First-principles data

## initially bare tetragonal SrTiO3(001), SrO-ended, after replacing 0.8 O per nm² by S, periodic surface cell, 1.21 nm² in area
r2SCAN+rVV10 results
shift of the vacuum level from the unmodified surface, relative to the potential deep in the slab: 0.72 eV